Simulation summary

Calculations on monolayer SiH stacked on monolayer HfNBr with HSE06 with r2SCAN's spin-orbit shift yield a computed lower sheet's gap of 2.972 eV and a computed upper sheet's gap of 2.907 eV.
With r2SCAN+rVV10 with HSE06 band edges, we obtain for the cubic HfO2(110)/InP(110) heterointerface a valence offset (film less substrate) of -2.94 eV and a conduction offset (film less substrate) of 1.11 eV.
Calculations on Zr on GaAs(001) with r2SCAN with HSE06 band edges (remark: this method failed a lab check: a barrier's change between two contacts on one III–V crystal; this method failed a lab check: a barrier's change between two nitrides or other such compounds on Si or Ge) yield an electron barrier of 0.02 eV and a hole barrier of 1.20 eV. In the lab, Zr on GaAs shows a Schottky barrier for electrons of 0.77 eV (film, 1e+16 carriers per cm³, MOCVD-grown GaAs, metal deposited in UHV, I-V).
With r2SCAN+rVV10 with HSE06 band edges, we obtain for Nb(110)/rutile-structured MgF2(101) an electron barrier of 2.63 eV.
With r2SCAN+rVV10, we obtain for R-3m Ba2NF(0001) on P63/mmc Zr2N2S(0001) a work of separation of 0.89 J/m², a shortest distance across of 2.08 Å and an interface dipole of -2.00 eV.
With r2SCAN+rVV10 with HSE06 band edges, we obtain for the AlInP2(100) [zincblende (110)]/RuSi(110) heterointerface a valence offset (film less substrate) of -0.89 eV and a conduction offset (film less substrate) of 0.61 eV.
With r2SCAN meta-GGA, we obtain for the Sc3Si5/Si(111) metal-semiconductor junction an interface energy of 0.63 J/m².
With r2SCAN+rVV10 with HSE06 band edges, we obtain for TiAl(101)/sinoite-structured Si2N2O(110) an electron barrier of 3.99 eV.
With r2SCAN+rVV10, we obtain for Ca2Ge(100) with a PtCoO2(11-20) overlayer a shortest distance across of 2.16 Å and an interface dipole of 2.42 eV.
With r2SCAN with HSE06 band edges, we obtain for the BeCu/Si(111) metal-semiconductor junction (remark: this method failed its lab check) an electron barrier of 0.64 eV and a hole barrier of 0.48 eV.
With r2SCAN+rVV10, we obtain for RuAl(110)/Mg-ended cubic perovskite-structured KMgF3(001) a spacing of 2.62 Å.
With r2SCAN meta-GGA, we obtain for crystalline Mo3Zn on amorphous Al2O3 (remark: a learned potential made the glass) a work function of the parted electrode of 4.530 eV and a unrelaxed work of separation of 1.898 J/m².
Calculations on B6As(0001) with a PdTe(0001) overlayer with r2SCAN+rVV10 yield a shortest distance across of 2.07 Å and an interface dipole of -0.44 eV.
With r2SCAN+rVV10 with dielectric-dependent hybrid r2SCAN band edges, we obtain for I-42d AgAlTe2(110) on P-4m2 InGaSb2(112) [zincblende (110)], fit 2 (remark: not checked against measurements) a valence offset (film less substrate) of -1.02 eV and a conduction offset (film less substrate) of 1.21 eV.
Calculations on I-42d CdSnAs2(100) on I-42d MgGeAs2(001) with r2SCAN+rVV10 with HSE06 band edges (remark: not checked against measurements) yield a valence offset (film less substrate) of 0.26 eV and a conduction offset (film less substrate) of -1.06 eV.
Calculations on the cubic BN(100)/rhombohedral Al2O3(11-23) heterointerface with r2SCAN+rVV10 with HSE06 band edges yield a valence offset (film less substrate) of 2.81 eV and a conduction offset (film less substrate) of 0.41 eV.